Computed values

compound; space group; system; functional; remark; result
FeB-type TiSi (100) surface; -; 9.8 Å thick; DFT (PBEsol); -; density of electronic states g(E) within roughly 0.2 eV on either side of the Fermi level 0.574 states/eV per atom
Al2InGaP3As; Cm; point defect Zn_Al (next to 2 As and 2 P), site fraction 1/12; r²SCAN+D3(BJ)-ATM; doubtful; substitution energy E_sub 1.48 eV
MoPb2; P6222; (0001) surface, 10.1 Å film; PW91; -; work function Φ 3.47 eV
HfZrS4; P-3m1; point defect Se_S (next to 3 Hf), site fraction 1/16; PBE+D3(BJ); -; substitution energy E_sub 0.56 eV